Simulation summary

Formula  System  Functional  Remark  Result
IrCl(CO)3* → Ir(CO)3* + Cl* on Ir(111) precovered with 5.8 NH/nm²  1.03 nm² cell  rev-vdW-DF2  the saddle has no imaginary mode on a rigid slab  length of the breaking Ir-Cl bond in the transition state 4.13 Å; net Bader charge of the adsorbate at the transition state -0.71 e; ZPE correction to the forward barrier -0.02 eV
IrCl3* → IrCl2* + Cl* on Si-terminated IrSi(011) (b < a < c) with 19.1 Ir nm⁻² preadsorbed  1.57 nm² cell  rev-vdW-DF2  the surface itself rearranges  length of the breaking Ir-Cl bond in the transition state 2.91 Å; modulus of the imaginary harmonic frequency of the transition structure on a rigid slab 48 1/cm; net Bader charge of the adsorbate at the transition state -0.75 e; ZPE correction to the forward barrier -0.01 eV